gas-phase reaction e + SiF3(OSiH3) → SiF3 + SiH3O⁺ + 2e with rearrangement of the cation by B2GP-PLYP-D3(BJ)//ωB97X-D3(BJ) (remark: not checked against measurements) => thermochemical reaction threshold ΔE(0 K) 12.32 eV
amorphous In-Ga-Zn-O (In:Ga:Zn = 3:1:2), In atom (neighbours O at 2.08, 2.08, 2.11 and 2.14 Å; H at 1.97 Å; nearest metal In at 3.00 Å; 1.97 Å from the defect) at interstitial H (charge 0; as H on metal; nearest metals Zn at 1.9 Å, In at 2.0 Å, Ga at 2.6 Å, In at 2.9 Å and Zn at 3.0 Å) by HSE06 on r2SCAN geometries (remark: a learned potential made the glass; the structure isn't a minimum in HSE06; this method's Ga and In couplings were 30 to 70% too small in two measured radicals; the isotropic part lacks core polarization; this form is never the stable one in HSE06) => isotropic ¹¹⁵In HFCC -330 MHz, smallest-magnitude principal value of the ¹¹⁵In hyperfine tensor -276 MHz, intermediate-magnitude principal value of the ¹¹⁵In hyperfine tensor -348 MHz, principal hyperfine parameter Aii of ¹¹⁵In (largest in magnitude) -365 MHz
m-HfO2, Hf-site Ir, charge -3, atom: O with 2 Hf at 1.98 to 2.10 Å and 1 Ir at 2.01 Å, 2.0 Å from the defect by HSE06 ΔSCF on r2SCAN geometries (remark: such values missed their lab check) => oxygen 1s core-electron binding energy minus its value at the same site in the defect-free lattice -0.74 eV, O 1s core-level binding energy shift relative to the average over O sites in the perfect crystal -1.00 eV
Y_Zr + V_O complex at the (100)-plane 180° domain wall in Pca2₁ orthorhombic ZrO2, with the tetragonal pattern reversed and the polar layers in register, charge +1, defect at (0, 0, 0) and (-0.25, -0.25, 0.25) of the non-polar parent's cell, 3-fold O site, one defect per 51 Å² of wall, wall moving with oxygen crossing the cation plane by HSE06 on r2SCAN+rVV10 geometries (remark: not checked against measurements) => domain-wall propagation barrier in the absence of the defect, at equal wall area 0.079 eV
an isolated pair of neutral Co and Ni atoms, lowest electronic state found, classical scattering by the repulsive part of the potential, by centre-of-mass energy by scalar-relativistic ωB97M-V (remark: not checked against measurements) => momentum transfer cross-section σmt at a collision energy of 100 eV 3.16 Å², momentum transfer cross-section σmt at a collision energy of 300 eV 1.97 Å², momentum transfer cross-section σmt at a collision energy of 1000 eV 1.06 Å², momentum transfer cross-section σmt at a collision energy of 3000 eV 0.565 Å²
the reaction Mo(cyclo[CCHCHCHCHCH])* → Mo* + cyclo[CCHCHCHCHCH]* on Mo(321) precovered with 7.2 C per nm², 1.11 nm² cell by harmonic transition-state theory on RPBE//rev-vdW-DF2 (remark: the surface itself rearranges; the layer rearranges into a higher form than its reference, and a lower one may exist; the barrier may be far too high, as the path may not begin at the reactant's lowest pose) => log₁₀ of the forward rate constant kf (s⁻¹) at 200 °C 2.8, log₁₀ of the forward rate constant kf (s⁻¹) at 300 °C 4.8, log₁₀ of the forward rate constant kf (s⁻¹) at 400 °C 6.2, base-10 logarithm of the per-site reverse rate constant in s⁻¹ at 300 °C and unit coverages 2.4
SnBr2⁻ + I dissociation channel of isolated SnBr2I⁻ by ωB97M-V//ωB97X-D3(BJ) (remark: not checked against measurements) => dissociation energy D_0 3.03 eV
Si(001)-2×1 with adsorbed Cl on all spectator sites, gain peak (mostly the Si-H stretch of SiH bonded to three Si) in the infrared difference spectrum (after less before, reacting groups only, field normal to the surface, 20 cm-1 line width) of the step H2Se(g) → SeH* + H* (at the two atoms of one dimer (bare Si and bare Si)), 2.4 nm² supercell by r2SCAN+rVV10 (remark: the product may have lower forms) => harmonic vibrational wavenumber ν̃ 2187 cm-1
amorphous InGaZnO4, O atom (bonded to 3 Ga; 2.64 Å from the defect) at an O vacancy (charge +2; the missing O was bonded to 1 In, 2 Ga and 1 Zn; nearest metals Ga at 2.3 Å, In at 2.4 Å, Ga at 2.5 Å, Ga at 2.8 Å and Zn at 2.9 Å) by r2SCAN (remark: not checked against measurements; a learned potential made the glass; without the cell's charged background, about 0.2 eV higher per unit of positive charge; with the core hole its sign may differ) => initial-state contribution to the O 1s binding energy shift from the average over O atoms in the defect-free film 0.46 eV, ΔEB(O 1s, initial state) with respect to the same site in the defect-free cell 0.53 eV
Ru(0001) (clean surface), (cyclopentadienyl)tris(dimethylamido)hafnium adsorbed on a full inhibitor layer of 1-hexyne (bound by BuCCH → C6H9* + ½ H2; 6.3 per nm²), less one molecule per cell,, 1.57 nm² surface unit cell by r2SCAN+rVV10 => nearest-neighbour distance from the molecule's Hf to inhibitor H 3.48 angstrom, precursor Hf height relative to the top of the undisturbed layer (highest heavy atom) 3.8 angstrom, q_Bader of the adsorbed molecule 0.02 e
wurtzite-phase Al0.67Sc0.33N (0001) layer between two grounded Ru (0001) contacts, 6 cation layers thick, ordered alloy with zigzag minority-cation chains, hcp Ru strained to match the film, single domain, abrupt interfaces by TASK on r2SCAN+rVV10 geometries (remark: the same calculation in HSE06 missed its lab check; the film is so thin that its interfaces distort its middle) => conduction-band offset from the electrode Fermi level (P away from the interface) 1.67 eV, Schottky barrier for electrons ΦBn (P toward the contact) 2.18 eV, hole Schottky barrier height with polarization pointing away from the interface 2.21 eV, hole SBH at the interface on the head side of the polarization vector 1.70 eV
w-Al0.75Sc0.25N:La with La at 16.7% of cation sites, (0001) film, +2% biaxial strain, Al28Sc12La8N48 SQS cell, homogeneous polarization switching via the h-BN-like structure by PBEsol (remark: the same calculation in r2SCAN+rVV10 missed its lab check; real films switch at far lower fields) => ideal coercive field from the steepest point of the switching energy profile, forward 17.5 MV/cm, intrinsic coercive field from max. dE/dP along the path, backward switching 18.6 MV/cm